Computed values

Within HSE06 hybrid DFT, Fe5Ga in Cmmm (-0.8% isotropic strain within the (001) plane) is found to have a magnetic moment of 2.37 μB per atom.
Within r2SCAN+SOC, VCr2S6 in P-31m is found to have a magnetic moment of 0.58 μB per atom.
MnZnCo2Se4 in P-42m was studied in DFT (PBEsol) (remark: doubtful), where its magnetic moment equals 0.11 μB per atom.
CrRh2Sn in I4/mmm (-1% uniaxial strain along [110]) was studied in TM, where its magnetic moment equals 0.00 μB per atom.
Within DFT (PBEsol), Rb2LiMoF6 in Fm-3m (lattice fixed to that of K2LiMoF6) is found to have a magnetic moment of 0.30 μB per atom.
Ca2FeAgO6 in R-3 was studied in MS-PBEl, where its magnetic moment equals 0.36 μB per atom.
Within rVV10, MgV2I6 in C2/m is found to have a magnetic moment of 0.67 μB per atom.
Heusler Co2MnSb was studied in WC, where its magnetic moment equals 1.49 μB per atom.
Within SCAN+rVV10, Cr2FeAl in Pmmm (-1.2% isotropic strain within the (001) plane) (remark: doubtful) is found to have a magnetic moment of 0.19 μB per atom.
Within r2SCAN+D3(BJ), MoVS2Se2 in P3m1 (under an applied pressure of 4 GPa) is found to have a magnetic moment of 0.16 μB per atom.
Within DFT-LDA, FeIn in Pm-3m is found to have a magnetic moment of 0.82 μB per atom.
Within SOGGA11, Sc3FeO in Pm-3m (-1.5% biaxial strain in the (111) plane) is found to have a magnetic moment of 0.23 μB per atom.